Simulation summary

Crystal; Space group; System; Theory; Remark; Result
cubic YLuF6; #225; -; DFT-PBEsol; -; "mass density 3.950 g cm⁻³; mean NN distance 2.138 Å; unit cell dimension a 8.597 Å; mean Lu–neighbor distance (6 nearest neighbors) 2.134 Å; mean Y–neighbor distance (6 nearest neighbors) 2.164 Å"
(110)-oriented tetragonal Ti4TaRu3Al2 surface; #99; 4.3 Å thick film; DFT-PBEsol; -; density of states within about 0.2 eV of the Fermi energy 0.887 states/eV per atom
tetragonal Zr2AuZn; #123; neutral Au on the Zn site, 32 atoms/cell; DFT-PBEsol; -; density of states within about 0.4 eV of the Fermi energy 0.970 states/eV per atom
monoclinic Na3Mn2SbO6; #12; -; r²SCAN+rVV10; -; largest local magnetic moment (spin contribution) 4.370 μB
Mg2CrMn3S8; R-3m; neutral Mn vacancy, 28-atom cell; DFT-PBEsol; -; "average outward relaxation of the first-neighbor shell around the defect 0.064 Å; max. displacement of host atoms 0.189 Å"
Hf2BTe; R-3m; neutral B vacancy, 28-atom cell, from the pure elements; DFT (r2SCAN); -; defect formation energy 2.63 eV
cubic diamond (C); -; substitutional Ni dopant, 1 out of 54; mBJ; doubtful; "total spin magnetic moment of the cell 2 μB; largest local magnetic moment (spin contribution) 1.032 μB"
(110)-oriented tetragonal Y3RuNi2 surface; #123; 9.4 Å thick film; DFT-PBEsol; -; workfunction 3.44 eV
Sc2CoRh3Sn2; Fmmm; -; MACE-MPA-0 (machine-learned potential); -; B0 138 GPa
monoclinic Lu4Pd3PtSi4; #5; -; DFT (r2SCAN); -; "density of states within about 0.4 eV of the Fermi energy 0.516 states/eV per atom; mixing enthalpy with respect to I41md LuPtSi and I41md LuPdSi -0.266 meV per atom"
cubic Mn2CoGe; #216; Hf-on-Co substitution, 1 out of 8; DFT (r2SCAN); -; largest local magnetic moment (spin contribution) 3.721 μB
rhombohedral Sc4CuAg3O8; #166; -; DFT-PBEsol; -; formation energy -2.35 eV atom⁻¹
tetragonal HfZr3Pd2; #99; In-on-Pd substitution (next to 8 Zr), 1 out of 8; PET-OMAD-S (machine-learned potential); -; substitution energy E_sub 1.06 eV
Sn7C; P-43m; -; MACE-MPA-0 (machine-learned potential); -; ΔH_mix from the Fd-3m end members Sn and C 328.9 meV per atom
monazite-type CaSeO4; #14; F-on-O substitution (site 4 of 4), 1 out of 16; DFT-PBEsol; -; "total spin magnetic moment of the cell 1 μB; largest local magnetic moment (spin contribution) 0.240 μB"
monoclinic TiGeO4; #14; -; DFT (r2SCAN); -; formation energy -2.57 eV atom⁻¹
tetragonal Hf2Pd2Cu2InGa; #115; -; r²SCAN+D3(BJ)-ATM; -; density of states within about 0.4 eV of the Fermi energy 0.359 states/eV per atom
CdHgZn2Sn4Sb8; C2; -; DFT-PBEsol; -; "density of states within about 0.4 eV of the Fermi energy 0.190 states/eV per atom; mixing enthalpy with respect to Ama2 HgZnSn2Sb4 and Ama2 CdZnSn2Sb4 0.256 meV per atom"
Mg3Cd3S2Se4; P3m1; Al substituting for Cd (next to 3 S and 1 Se), 1 in 12; r²SCAN+rVV10; doubtful: the moment doesn't fit the electron count, so bands are partly filled on this k-mesh; "total spin magnetic moment of the cell 0.778 μB; largest local magnetic moment (spin contribution) 0.046 μB"
monoclinic Sr2Pt2Al3GaSi2; #5; -; DFT (r2SCAN); -; "mass density 6.529 g cm⁻³; mean NN distance 2.627 Å; unit cell dimension a 6.001 Å; unit cell dimension b 10.90 Å; c lattice constant 6.003 Å; ∠(a, c) of the conventional cell 90.42 degrees"
triclinic NbSe2IBr; #2; Te-on-I substitution, 1 out of 6; r²SCANh; doubtful; calculated largest eigenvalue gap in the neighborhood of the Fermi level 0.946 eV
Sn2Ge3; C2/m; In substituting for Ge (site 2 of 3), 1 in 18; DFT-PBEsol; -; "unit cell dimension a 7.391 Å; unit cell dimension b 4.268 Å; c lattice constant 17.79 Å; average distance from the dopant site to its 4 nearest neighbors 2.651 Å; change in cell volume per atom 1.001 %"
cubic MgScCu2; #225; Cd-on-Mg substitution, 1 out of 8; DFT (r2SCAN); -; substitution energy E_sub 0.00 eV
Ca2NbN3; C2/c; -; hybrid DFT (HSE06); -; "unit cell dimension a 10.34 Å; unit cell dimension b 6.726 Å; c lattice constant 5.930 Å; mass density 3.885 g cm⁻³; mean NN distance 2.092 Å; ∠(a, c) of the conventional cell 116.9 degrees"